Calculated properties

ordered In0.4Al0.6As [Cm, no. 8], neutral In antisite on the Al site (In(Al)) (site 3 of 3), 30-atom cell, from the pure elements by BEEF-vdW (remark: doubtful: it includes the strain energy of another functional's geometry) → energy of formation 0.8 eV
Y8CSe3S4 [R-3m], neutral S-on-Se antisite, 32-atom cell, from the pure elements by DFT-PBEsol → energy of formation -0.6 eV
In7GaP3As5 [P1, no. 1], neutral As monovacancy (V(As)) (site 3 of 5), 32-atom cell, from the pure elements by r2SCAN+SOC (remark: doubtful: it includes the strain energy of another functional's geometry) → energy of formation 2.8 eV
marcasite FeS2 [Pnnm, no. 58], neutral S monovacancy (V(S)), 24-atom cell, Fe-rich by SCAN (remark: doubtful: it includes the strain energy of another functional's geometry) → energy of formation 2.3 eV
Ba2TiRuO6 [Fm-3m], neutral Ru vacancy, 40-atom cell, from the pure elements by DFT-PBEsol → energy of formation 4.9 eV
MgY2Pd3Al4 [P-4m2, no. 115], neutral Pd monovacancy (V(Pd)) (8-fold site), 40-atom cell, from the pure elements by DFT-PBEsol → energy of formation 2.6 eV
MgZn3Se3Te [P3m1, no. 156], neutral Mg self-interstitial (Mg(i)), 32-atom cell, from the pure elements by DFT-PBEsol → energy of formation 0.8 eV
AuSn3 [C2, no. 5], neutral Sn antisite on the Au site (Sn(Au)), 32-atom cell, Sn-rich by DFT-r2SCAN (remark: doubtful: it includes the strain energy of another functional's geometry) → energy of formation 1.3 eV